## slab model of the antipolar orthorhombic Pbca ZrO2 (100) surface (free-standing, 6 cation layers), planes indexed in a 10.1 Å × 5.3 Å × 5.1 Å cell, peroxide-type O adatom coverage of 1 per 27 Å² cell on each face
r2SCAN+rVV10 results
remark: not checked against measurements; rough
energy of a triplet state above the singlet: 3.9 eV

## polar dissociation of an isolated CoCl(NH2) molecule to Co(NH2)⁺ and Cl⁻ by electron impact
ωB97M-V//ωB97X-D3(BJ) results
remark: not checked against measurements
thermochemical threshold energy at 0 K: 8.18 eV

## Al(CH3CH(CH2)CH3)2Br adsorbed on the Al-terminated γ-TiAl(110) surface
optB88-vdW//rev-vdW-DF2 results
remark: the same calculation in rev-vdW-DF2 missed its lab check on binding energies; some starts fell apart, so it may be short-lived
harmonic free energy of adsorption at 10 Pa (200 °C): -0.09 eV
harmonic free energy of adsorption at 10 Pa (300 °C): 0.21 eV
harmonic free energy of adsorption at 10 Pa (400 °C): 0.51 eV

## a-GaZnO (Ga:Zn = 5:1), Ga atom (bonded to 4 O; 2.33 Å from the defect) at interstitial H (charge -1; as a hydroxyl; nearest metals Ga at 2.3 Å, Zn at 2.8 Å, Ga at 3.0 Å, Ga at 3.1 Å and Ga at 3.1 Å)
HSE06 on r2SCAN geometries results
remark: such values missed their lab check; a learned potential made the glass; metals trap two of the electrons, and in HSE06 such forms are almost never as stable as charge +1
quadrupole coupling C_Q of ⁷¹Ga: 17.5 MHz

## Ta substituting for Si at the (011) twin boundary in C54 TiSi2, 0.88 solute atoms per nm², with a the shortest axis and c the longest
DFT (PBEsol) results
remark: not checked against measurements
segregation energy from the same sort of site in bulk TiSi2 (negative if bound) (most stable site): -0.12 eV

## rutile cell of 16 TiO2 formula units with 1 Ti replaced with Mg and 2 H inserted interstitially, lowest-energy config. found, stress = 0, SG P-1, ideal rutile axes a ≤ b
DFT-LDA results
remark: the same calculation in PBEsol on the r2SCAN+rVV10 structure missed its lab check; the rutile cell can't hold a distortion that may lower it
optical permittivity along a: 6.69
optical permittivity along b: 6.80
optical permittivity along c: 8.01

## Cl interstitial in amorphous In-Ga-Zn-O (In:Ga:Zn = 4:2:3), site where the -1 charge state is a chloride anion, Cl coordinated to three Zn atoms at 2.39, 2.44 and 2.54 Å, EF at the conduction band edge, with respect to 1/2 Cl2
HISS results
remark: a learned potential made the glass; not checked against measurements; one site in one model
formation energy (charge -1): -1.18 eV

## carborundum (SiC) (space group P6_3mc), interstitial Ni at the core of the basal 30° Shockley partial dislocation with Si core atoms, 4H polytype, Burgers vector 1/3⟨1-100⟩, line along ⟨11-20⟩, glide plane (0001), core structure: glide set, with its core atoms paired along the line, one defect per 12.3 Å of line
HSE06 on r2SCAN geometries results
remark: the same calculation in r2SCAN missed its lab check in Si
binding energy to the dislocation (positive if they attract, Fermi level at mid-gap, charge +1 at the core and 0 in the bulk): 1.36 eV
binding energy to the dislocation (positive if they attract, charge +1): 2.23 eV
binding energy to the dislocation (positive if they attract, charge 0): 1.17 eV

## amorphous oxide with a metal composition of In:Ga:Zn = 1:1:4, interstitial H (charge 0; with a neutral H atom or a hole on O)
HSE06 on r2SCAN geometries results
remark: not checked against measurements; a learned potential made the glass; such forms are almost never the stable ones; most sites ionize in HSE06
standard deviation of the whole ESR pattern from In, Ga and H hyperfine splittings (mean over 8 sites): 18.9 mT
standard deviation of the whole ESR pattern from In, Ga and H hyperfine splittings (lowest of 8 sites): 13.5 mT
standard deviation of the whole ESR pattern from In, Ga and H hyperfine splittings (highest of 8 sites): 39.9 mT
scatter (1σ) of the standard deviation of the whole ESR pattern from In, Ga and H hyperfine splittings (over 8 sites): 8.7 mT

## ZnO in the wurtzite structure, (0001) film, εxx = εyy = +2%, lowest unconstrained switching pathway found, 48 f.u. switched
r2SCAN meta-GGA results
remark: not checked against measurements
switching barrier: 53.9 meV per formula unit

## cleavage of the Si–H bond in the SiGe cluster model Si(GeH3)(SiH3)(OH)-H by aqueous F⁻, 1 M etchant, 3 more waters treated explicitly, associative channel
PBE0-D3(BJ)/SMD//B3LYP-D4 results
remark: this method missed its lab check
Gibbs energy barrier at 25 °C (largest rise from the reactants or any minimum reached first): 83.1 kJ/mol
log10 of the Eyring rate per bond in s⁻¹ (25 °C, 1 mol/L of etchant): -1.8

## Si3Ge (P-4m2) with Bi on 2.08% of the Ge sites (2.5×10²⁰ cm⁻³), ordered alloy, periodic array of neutral dopants, at the undoped r2SCAN lattice, no spin-orbit coupling
r2SCAN meta-GGA results
remark: the same calculation in HSE06 missed its lab check; the sampled k-points may miss some valleys
optical effective mass (undoped host with as many electrons in jellium): 0.436 m_e
unscreened plasma energy (undoped host with as many electrons in jellium): 0.892 eV

## hydroxylated monoclinic HfO2(-111), with 2.3 terminal OH and 2.3 bridging OH per nm², gain peak (mostly the bend of NH bonded to C and Hf) in the infrared difference spectrum (after less before, reacting groups only, field normal to the surface, 20 cm-1 line width) of the step OH* + aniline → NHPh* + H2O, 1.3 nm² cell
r2SCAN+rVV10 results
remark: not checked against measurements; the product may have lower forms
infrared intensity gained (per cell, as that of one line of the same height): 19 km/mol

## dissociative electron capture by gaseous LaCl2Br to give LaClBr⁻ and atomic chlorine
PBE0-D3(BJ)//ωB97X-D3(BJ) results
remark: not checked against measurements
thermochemical threshold energy at 0 K: 4.09 eV

## θ-TaN(0001), with a full layer of NH in the places of the next N, surface N atom (bonded to H and 3 Ta; level with the surface's top heavy atom; one of 12 alike)
r2SCAN ΔSCF on r2SCAN+rVV10 geometries results
remark: its lab check passed, but had no case like this; an idealized termination; the slab is probably too thin, so it may be 0.4 eV off
core-level N 1s binding energy (from the Fermi level, calibrated to one measured line): 396.30 eV
core-level N 1s binding-energy shift (relative to the substrate's own line): -1.60 eV
initial-state part of the N 1s shift (relative to the substrate's own line): -1.83 eV
final-state (screening) part of the N 1s shift (relative to the substrate's own line): 0.23 eV

## Al7 In1 N8 (space group Cm), Mo substituting for Al, ordered alloy, 4b site with 4 N nearest neighbors at an average distance of 1.90 Å, Δμ_Mo = -1.07 eV and Δμ_Al = -3.06 eV relative to the elemental phases
r2SCAN with HSE06 band edges results
remark: an unsure finite-size correction; not checked against measurements
formation energy with Fermi level at valence band top (charge +3): -3.17 eV

## 180° (010) wall between ferroelectric domains of Pca21 orthorhombic Hf0.964La0.018Ta0.018O2, tetragonal pattern in antiphase across the wall, in-register polar layers, local Pbca (space group 61) arrangement, 168-site random-alloy model, one configuration only
r2SCAN on r2SCAN+rVV10 geometries results
remark: not checked against measurements
wall energy: -17 mJ/m²

## 0.5 ML O/Mo(110) in the (2×1) phase with O in threefold hollows, reaction H2O → OH* + H* (dissociative adsorption), in-plane supercell area 1.12 nm²
transition-state theory on rev-vdW-DF2//r2SCAN+rVV10 results
remark: r2SCAN+rVV10 missed its lab check on barriers
log10 of the rate of crossing the barrier in s⁻¹ (from the gas at 1 Torr, per free site, 400 °C): 4.7
log10 of the rate constant of crossing the barrier in s⁻¹ (from the adsorbed state, 100 °C): 9.0
log10 of the rate constant of crossing the barrier in s⁻¹ (from the adsorbed state, 200 °C): 9.6
log10 of the rate constant of crossing the barrier in s⁻¹ (from the adsorbed state, 300 °C): 10.1
log10 of the rate constant of crossing the barrier in s⁻¹ (from the adsorbed state, 400 °C): 10.4

## copper dialuminide (CuAl2) (space group I4/mcm), freestanding 3.11-nm-thick (110)-oriented thin film, 29 atomic planes thick, aluminum outermost on each side, initially 1.35 Å from the aluminum plane beneath
PBEsol on rescaled r2SCAN geometries results
density of states at the Fermi level: 0.360 states/(eV atom)

## gas-phase reaction SiH3(NSi2H6) + H2O → SiH3(OH) + disilazane, NSi2H6: disilylamido
r2SCAN-D4//PBE0-D3(BJ) results
remark: not checked against measurements; the barrier from the reactants' complex may be much higher
activation enthalpy at 298 K (one step, from separated reactants): 93.6 kJ/mol

## polar orthorhombic (Pca21) Hf0.25Zr0.75O2 with Ce on 6.25% of the cation sites, stress-free, one quasi-random Zr23Hf7Ce2O64 cell
DFT (PBEsol) results
remark: not checked against measurements
mean optical permittivity: 5.59

## Al(111)/w-Al0.67Sc0.33N(0001)/Al(111) capacitor in short circuit, 16 cation planes thick, ordered alloy with zigzag chains of the rarer cation, fcc Al strained to fit the film, abrupt single-domain model, at the interface that the polarization points toward
r2SCAN+rVV10 results
remark: not checked against measurements; an electrode reconstructed
distance from the film's outermost cations to the electrode's first plane: 2.70 Å
buckling of the electrode's first plane: 0.08 Å
Bader charge of the nearer half of the electrode: -2.93 e/nm²
mean Bader charge of the film's outermost N: -2.24 e
greatest height of the film's N beyond its outermost cations: -0.52 Å

## exchange reaction GeCl4(g) + BH3(g) → GeHCl3(g) + BH2Cl(g)
CCSD(T)//ωB97X-D3(BJ) results
remark: not checked against measurements; its basis overbinds saddles with such heavy atoms, so the barrier is probably too low
activation enthalpy at 298 K (from separated reactants, singlet path): 51.2 kJ/mol

## gaseous Ir(CNMe)⁻, singlet, anion of: (methyl isocyanide)iridium
PBE0-D3(BJ)//ωB97X-D3(BJ) results
electronic energy of the triplet relative to the singlet: 0.62 eV